Computed values

monoclinic H₆AlO₄Cl in C2/c, neutral Cu interstitial, 48-atom cell by DFT-PBEsol → total magnetic moment per cell 1 μB, maximum spin magnetic moment on a single atom 0.235 μB
tetragonal SrCaF₄ in P4/mmm, Y-for-Ca substitution, 1 in 4 by RPBE → total magnetic moment per cell 0.926 μB, maximum spin magnetic moment on a single atom 0.381 μB
rhombohedral InAlN₂ in R3m, Pb-for-Al substitution, 1 in 7 by PBE+D3(BJ) (remark: doubtful) → total magnetic moment per cell 0.926 μB
AsPN2F4 in Cm, Si substituting for N (site 1 of 2), 1 in 6 by PBEsol+D3(BJ) → total magnetic moment per cell 1 μB, maximum spin magnetic moment on a single atom 0.235 μB
tetragonal B₂PN in P-4m2, S-for-P substitution, 12.5% S by BLYP (remark: doubtful) → total magnetic moment per cell 0.003 μB, maximum spin magnetic moment on a single atom 0.000 μB
HfZrN₂Cl₂, In-for-Zr substitution in a sheet, 1 in 4 by DFT-PBEsol → total magnetic moment per cell 1 μB, maximum spin magnetic moment on a single atom 0.414 μB
rutile TiO2 in P42/mnm, Cl substituting for O, 1 in 16 by DFT-PBE (remark: doubtful) → total magnetic moment per cell 0.398 μB, maximum spin magnetic moment on a single atom 0.111 μB
LaYGeO5 in Pc, F substituting for O (site 4 of 10), 1 in 20 by DFT-PBE → total magnetic moment per cell 1 μB, maximum spin magnetic moment on a single atom 0.145 μB
monoclinic ZnAl₆SnN₈ in Pm, C-for-N substitution (site 4 of 6), 1 in 16 by DFT-PBE → total magnetic moment per cell 0.925 μB, maximum spin magnetic moment on a single atom 0.142 μB
tetragonal Ge₂Si₅C in I-4, Mg-for-Si substitution (next to 4 Si), 1 in 20 by PBE0 (remark: doubtful: a missing or small moment may come from starting with too little spin, or none) → total magnetic moment per cell 0.000 μB, maximum spin magnetic moment on a single atom 0.000 μB
trigonal ScInAlN₃ in P-3m1, C-for-N substitution (next to 6 In), 1 in 24 by DFT-r2SCAN (remark: doubtful) → total magnetic moment per cell 0.377 μB, maximum spin magnetic moment on a single atom 0.117 μB
vacancy-ordered double perovskite Cs2PtCl6 in Fm-3m, neutral Cs vacancy, 36-atom cell by DFT-PBEsol (remark: doubtful) → total magnetic moment per cell 0.998 μB
tetragonal MoWO₆ in P4mm, neutral missing O atom (next to 1 W), 32-atom cell by SCAN (remark: doubtful: the moment doesn't fit the electron count, so bands are partly filled on this k-mesh) → total magnetic moment per cell 0.610 μB, maximum spin magnetic moment on a single atom 0.186 μB
marcasite FeS₂ in Pnnm, Br-for-S substitution, under +2% of biaxial strain in the (001) plane, 1 in 16 by DFT-PBE → total magnetic moment per cell 1 μB, maximum spin magnetic moment on a single atom 0.210 μB
hexagonal NaBeSb in P6₃/mmc, B-for-Be substitution, under -1.6% of biaxial strain in the (0001) plane, 1 in 8 by AM05 (remark: doubtful: the moment doesn't fit the electron count, so bands are partly filled on this k-mesh) → total magnetic moment per cell 0.778 μB, maximum spin magnetic moment on a single atom 0.135 μB
tetragonal ZrO₂ in P4₂/nmc, P-for-O substitution, 1 in 16 by DFT (LDA) → total magnetic moment per cell 1 μB, maximum spin magnetic moment on a single atom 0.528 μB
Mg4GeSiO8 in Ima2, Ag substituting for Mg (site 1 of 4), 1 in 8 by DFT-PBE (remark: doubtful: the moment doesn't fit the electron count, so bands are partly filled on this k-mesh) → total magnetic moment per cell 0.501 μB, maximum spin magnetic moment on a single atom 0.217 μB
trigonal GeSi₁₁ in P3m1, Al-for-Ge substitution, 1 in 4 by DFT (LDA) (remark: doubtful: the moment doesn't fit the electron count, so bands are partly filled on this k-mesh) → total magnetic moment per cell 0.555 μB, maximum spin magnetic moment on a single atom 0.032 μB
monoclinic In₃Ga₄AlP₈ in Pm, Ru-for-Ga substitution (site 2 of 4), 1 in 8 by DFT-PBEsol (remark: doubtful: the moment doesn't fit the electron count, so bands are partly filled on this k-mesh) → total magnetic moment per cell 0.731 μB, maximum spin magnetic moment on a single atom 0.299 μB
trigonal GaAlN₂ in P3m1, neutral missing N atom (next to 1 Al and 3 Ga), 36-atom cell by DFT-PBE (remark: doubtful: the moment doesn't fit the electron count, so bands are partly filled on this k-mesh) → total magnetic moment per cell 0.554 μB, maximum spin magnetic moment on a single atom 0.059 μB
GaAlB3N5 in R3m, Sn substituting for Al, 1 in 4 by DFT (LDA) (remark: doubtful) → total magnetic moment per cell 0.112 μB, maximum spin magnetic moment on a single atom 0.043 μB
rhombohedral GaIn₆P₇ in R3m, neutral missing P atom (site 2 of 7), 42-atom cell by r2SCAN+rVV10 (remark: doubtful) → total magnetic moment per cell 0.333 μB, maximum spin magnetic moment on a single atom 0.027 μB
rhombohedral ScAlSb₂ in R3m, Mg-for-Sc substitution, 1 in 7 by DFT-r2SCAN (remark: doubtful) → total magnetic moment per cell 0.302 μB, maximum spin magnetic moment on a single atom 0.017 μB
CoSb₃ skutterudite, Pt-for-Co substitution, 1 in 8 by DFT-PBEsol (remark: doubtful) → total magnetic moment per cell 0.235 μB, maximum spin magnetic moment on a single atom 0.036 μB
hexagonal WVO₄ in P-6m2, F-for-O substitution (next to 3 W), 1 in 16 by PBE+D3(BJ) → total magnetic moment per cell 1.864 μB, maximum spin magnetic moment on a single atom 0.327 μB
Mg2CdZnO4 in Pm, Fe substituting for Zn, under -1% of biaxial strain in the (001) plane (on the ordered crystal's own axes), 1 in 4 by DFT-r2SCAN (remark: doubtful: the moment doesn't fit the electron count, so bands are partly filled on this k-mesh) → total magnetic moment per cell 4.303 μB, maximum spin magnetic moment on a single atom 3.770 μB
alpha-quartz BeF₂, Ga-for-Be substitution, 1 in 9 by DFT-PBE → total magnetic moment per cell 1 μB, maximum spin magnetic moment on a single atom 0.165 μB
monoclinic TaNbO₅ in Pm, neutral missing Nb atom, 28-atom cell by DFT (LDA) (remark: doubtful: the moment doesn't fit the electron count, so bands are partly filled on this k-mesh) → total magnetic moment per cell 0.554 μB, maximum spin magnetic moment on a single atom 0.234 μB
GaSe, neutral Ga-on-Se antisite in a sheet, 32-atom cell by DFT-PBEsol → total magnetic moment per cell 1 μB, maximum spin magnetic moment on a single atom 0.109 μB
monoclinic B₅NP₄ in Cm, neutral missing P atom (site 1 of 4), 30-atom cell by PBE+D3(BJ) (remark: doubtful) → total magnetic moment per cell 0.342 μB, maximum spin magnetic moment on a single atom 0.108 μB
orthorhombic In₂AlGaP₂As₂ in Fmm2, Fe-for-Al substitution, 1 in 4 by DFT-PBEsol (remark: doubtful: the moment doesn't fit the electron count, so bands are partly filled on this k-mesh) → total magnetic moment per cell 3.924 μB, maximum spin magnetic moment on a single atom 2.762 μB
GeSi2 in P3m1, As substituting for Si (next to 4 Si), 1 in 16 by DFT-PBE (remark: doubtful: the moment doesn't fit the electron count, so bands are partly filled on this k-mesh) → total magnetic moment per cell 0.585 μB, maximum spin magnetic moment on a single atom 0.027 μB